Tb$_2$Ni$_2$Sn (Immm), (010)-oriented surface, nonmagnetic calculation by r²SCAN => electron work function 3.86 eV